First-principles data

| Formula | Symmetry | Functional | Remark | Result |
|---|---|---|---|---|
| AuCuSi | F-43m | SevenNet-0 (machine-learned potential) | - | B_0 105 GPa |
| As2OSe2 | C2/m | rev-vdW-DF2 | doubtful | harmonic average of the effective mass of holes over crystal directions 0.631 m_e |